First-principles data

1. clean tungsten (110) surface, 1-octanethiol adsorbed, 1.48 nm² cell: RPBE//r²SCAN+rVV10 (remark: not checked against measurements) energy of molecular adsorption, with negative values meaning bound -0.31 eV
2. Zr(NMe2)4 adsorbed on amorphous SiO2 with 4.1 OH per nm², coverage 0.69 per nm², reacted: ZrC8H26N4 (with H2 from the surface, on O): rev-vdW-DF2//r²SCAN+rVV10 (remark: the same calculation in r2SCAN+rVV10 missed its lab check; one small patch, and a learned potential made the glass; the surface is metastable, as it has a lower form; other products may be lower) reactive adsorption energy relative to the gas-phase molecule (negative = exothermic) -3.34 eV
3. reaction Ru(acac)2(CO)2(g) + 6 HCOOH(g) → Ru(s) + 18 CO(g) + 13 H2(g), acac: acetylacetonate: r²SCAN+rVV10//rev-vdW-DF2 (remark: this method missed its lab check, putting depositions too far uphill) electronic energy of reaction 25.55 eV, thermodynamic driving force as ΔG of reaction at 200 °C, each gas at 1 bar 5.80 eV, thermodynamic driving force as ΔG of reaction at 300 °C, each gas at 1 bar 2.45 eV, thermodynamic driving force as ΔG of reaction at 400 °C, each gas at 1 bar -0.91 eV
4. amorphous InGaZnO4, O atom (bonded to 2 Ga and 2 Zn; 3.41 Å from the defect) at an O vacancy holding one H (charge +1; as H on metal; the missing O was bonded to 2 Ga and 1 Zn; nearest metals Zn at 2.2 Å, Ga at 2.2 Å, Ga at 2.4 Å, Zn at 2.8 Å and Ga at 3.2 Å): LAK on r²SCAN geometries (remark: such values missed their lab check; a learned potential made the glass) oxygen-17 quadrupolar coupling C_Q 3.04 MHz
5. a 4-atom Pd cluster on bare α-Al2O3(0001), lowest form found, unreacted with the surface: rev-vdW-DF2 (remark: the same calculation in r2SCAN+rVV10 missed its lab check; the flat form isn't level) cluster binding energy per atom vs. separated adatoms on the surface (positive = bound) 0.91 eV, dissociation energy for loss of one atom as an isolated adatom 1.84 eV, excess energy per atom relative to the bulk metal 1.50 eV, mean adsorption energy per atom relative to free atoms (positive = exothermic) 2.52 eV, energy to split into supported clusters of 2 and 2 atoms 2.27 eV
6. amorphous HfO2 with 6.7 OH/nm², reaction O-H* + HfCp2Cl2 → O-Hf(C5H5)2Cl* + HCl (HfCp2Cl2 = dichlorobis(cyclopentadienyl)hafnium) at a full inhibitor layer of butanethiol (bound by BuSH + OH* → C4H9S* + H2O; 3.3 per nm²), less one molecule per cell,, 1.19 nm² cell: ωB97M-V//r²SCAN+rVV10 (remark: not checked against measurements; from a constrained structure, not a true saddle; one patch of a glass that a learned potential made) ETS relative to the separated reactants -0.90 eV, activation barrier relative to the adsorbed state 0.05 eV, ETS(inhibited) − ETS(uninhibited), each at its best site -0.29 eV
7. 5-layer stack of BN in Ab Ca Ac Ba Ab stacking, sites lettered from the bottom, anions in capitals: LDA (remark: not checked against measurements; the LDA lacks long-range dispersion) interlayer binding energy per interface 10.16 meV/Å²
8. gaseous GaCl2(OH2)⁺, singlet, cation of: aquadichlorogallium: ωB97X-D3(BJ) center–ligand internuclear distance R(Ga–Cl) 2.055 Å, Ga–O interatomic distance 1.963 Å, Cl-Ga-Cl bond angle 149 degrees, angle Cl-Ga-O 106 degrees
9. single Cu adatom at a close-packed step on Cu(100) with Co in every other edge site: RPBE (remark: the same calculation in r2SCAN+rVV10 missed its lab check on metal adatoms; the added element's arrangement is assumed) E_ads(step foot) relative to the gas-phase atom (negative = exothermic) -2.873 eV
10. Ru 6-mer on Si(111) with a complete CH3 termination of one CH3 on every top Si atom, lowest form found, unreacted with the surface: HSE06+D3(BJ)//r²SCAN+rVV10 (remark: the same calculation in r2SCAN+rVV10 missed its lab check; may include a change of the surface itself; an atom lies within the surface; includes the cost of raising sunken adatoms to the surface; the program warned about an electronic state) cluster binding energy per atom vs. separated adatoms on the surface (positive = bound) -1.71 eV
11. Si0.5Ge0.5(100)-(2×1):H with one H per dimer atom, O atom (in OH; bonded to H, and to Si of the surface; one of 2 alike) of reacted H2O2 (split into 2 × OH (on Si)), coverage 0.82 per nm²: r²SCAN ΔSCF on r²SCAN+rVV10 geometries (remark: not checked against measurements; one random arrangement of the alloy; other products may be lower) O 1s binding energy shift relative to the O atom bonded to H and O in gas-phase H2O2 -4.20 eV, initial-state part of the O 1s shift (relative to O bonded to H and O in gaseous H2O2) -1.30 eV, final-state (screening) part of the O 1s shift (relative to O bonded to H and O in gaseous H2O2) -2.90 eV
12. O-deficient, Al-doped monoclinic HfO2 (P21/c), 6.25% of cation sites holding Al and 1.56% of O sites empty for charge neutrality, clamped to the polar phase's (111) plane at -1% biaxial strain, in its own lowest orientation, one quasi-random Hf30Al2O63 cell: r²SCAN (remark: not checked against measurements; the monoclinic phase is strongly distorted) relative energy (polar Pca2_1 film = 0) -15.3 meV per formula unit
13. aluminum on the gallium site with added hydrogen near the interface of a-HfO2 on a-InGaZnO4, 6.4 Å into the amorphous InGaZnO4 from interface 1: r²SCAN (remark: one site in one model; shallow levels aren't counted) stable charge state q for any EF in the a-InGaZnO4 gap 1 e
14. clean Ge(001)-2×1, reaction AsH3(g) → AsH2* + H* (dissociative adsorption; AsH2 goes to the Ge atom and H to the Sn atom) at the two atoms of one dimer (bare Ge and bare Sn), 2.56 nm² cell: HSE06-D3(BJ)//r²SCAN+rVV10 (remark: not checked against measurements) adsorption energy before reaction (negative if bound) -1.02 eV, reaction energy relative to the separated reactants -1.49 eV
15. freestanding (101)-oriented tetragonal ZrO2 (P42/nmc) thin film with a thickness of 5 cation layers, indexed on a 3.6 × 3.6 × 5.2 Å cell, at -3% biaxial strain, bare: r²SCAN+rVV10 (remark: not checked against measurements) mean bond distance from surface O to its 3 nearest-neighbor cations 2.19 Å, mean bond distance from surface O to its 4 nearest-neighbor cations 2.19 Å
16. elementary step NH3* + O* → NH2* + OH* on Mo(110): harmonic transition-state theory on rev-vdW-DF2 (remark: this method missed its lab check on barriers; the barrier may be too low, as DFT didn't follow the whole path) log₁₀(k_−1/s⁻¹), reverse step, per site with θ = 1 for each reacting adsorbate, T = 300 °C 7.8
17. 4H-SiC (P63mc), Ni on Si's site, on the 2b site with 4 C neighbours at a mean 1.89 Å: DD-RSH-CAM (remark: less sure for a partly filled d or f shell; this method missed its lab check) ε(0/+) − Ev 0.45 eV, Ec − ε(0/+) 2.89 eV, ε(−/0) − Ev 0.77 eV, Ec − ε(−/0) 2.56 eV, ε(2−/−) − Ev 1.94 eV, Ec − ε(2−/−) 1.40 eV
18. H2S adsorbed on Ir(111), with a quarter layer of O in fcc hollows (2×2), coverage 0.98 per nm², intact: r²SCAN+rVV10 shortest bond from adsorbate S to surface Ir 2.33 Å, largest Δd(S-H) on adsorption 0.015 Å
19. β-Si3N4 (P63/m, #176), tantalum at an interstitial site, charge +3, spin 1, about S6 symmetry, nucleus: N with 3 Si at 1.69 to 1.74 Å, 4.47 Å from the atom with the most spin, mean of 6 alike: DD-PBE0 on HSE06 geometries isotropic ¹⁴N hfcc 0.58 MHz, b(¹⁴N) in A∥ = a + 2b 0.15 MHz, CQ(¹⁴N) -2.41 MHz, site spin magnetisation (Voronoi-cell integration) 0.003 electrons
20. gaseous Ti(OMe)4(thf), thf: tetrahydrofuran: PBE0-D3(BJ) dipole moment of the molecule, μ 1.65 D, ε_HOMO -7.20 eV, calculated ΔE_HOMO-LUMO 6.61 eV, zero-point energy (ZPE) 751.5 kJ/mol, entropy at 298 K and standard pressure 631 J/(mol K), harmonic ν̃ of the most intense IR band 1150 cm⁻¹
21. breakdown of COH already adsorbed on platinum (111) into OH* and adsorbed C: optB88-vdW//rev-vdW-DF2 (remark: the same calculation in rev-vdW-DF2 missed its lab check) Ea from the adsorbed reactant 2.02 eV
22. the reaction cyclo[C(CH3)(SiH)CHCHCHCH]* → (MeCp)* + SiH* on Sc/Si-terminated ScSi(010) (axes c < a < b): r²SCAN+rVV10//rev-vdW-DF2 (remark: the same calculation in rev-vdW-DF2 missed its lab check; the program warned about an electronic state) Ea from the adsorbed reactant 0.28 eV
23. clean RuAl(110), F atom (bonded to Mo, and to Ru of the surface) of intact adsorbed MoF6, coverage 1.00 per nm²: PBEsol ΔSCF on r²SCAN+rVV10 geometries (remark: its lab check passed, but had no case like this; partly dissociated, with a bond stretched by over 18%; at best metastable, as a reacted form is lower) F 1s binding energy (referenced to the Fermi level, calibrated to one measured line) 684.40 eV